| Formula | Symmetry | Case | Method | Remark | Result |
|---|---|---|---|---|---|
| Ba2Au4ZnGaIn2 | C222 | - | PBEsol | - | lowest optical phonon frequency at Γ (imaginary shown as negative) 21.60 cm⁻¹ |
| Ni₂Mn₃ | Immm, no. 71 | - | HSE06 | doubtful | lowest optical phonon frequency at Γ (imaginary shown as negative) -230.6 cm⁻¹ |
| GaNb | Cmcm, no. 63 | -1% equibiaxial strain in (010) | SevenNet-0 (machine-learned potential) | - | lowest optical phonon frequency at Γ (imaginary shown as negative) 54.88 cm⁻¹ |
| Sr2CaInC | P4/mmm | - | HSE06 | - | lowest optical phonon frequency at Γ (imaginary shown as negative) 50.12 cm⁻¹ |
| SnCaN₂ | P4/nmm, no. 129 | - | r²SCAN | - | lowest optical phonon frequency at Γ (imaginary shown as negative) 63.32 cm⁻¹; average high-frequency dielectric constant 6.057; n∞ (orientational average) 2.461 |
| Mg₂AsP₇ | P1, no. 1 | (001)-plane biaxial strain: +2%, cell clamped out of plane | HSE06 | - | lowest optical phonon frequency at Γ (imaginary shown as negative) 93.55 cm⁻¹ |
| NbWTiC3 | Amm2 | - | PBEsol | - | lowest optical phonon frequency at Γ (imaginary shown as negative) 108.3 cm⁻¹ |
| Zn₄Sr₂Ba₂Si₃Ge | I4mm, no. 107 | - | r²SCAN | - | lowest optical phonon frequency at Γ (imaginary shown as negative) 66.60 cm⁻¹ |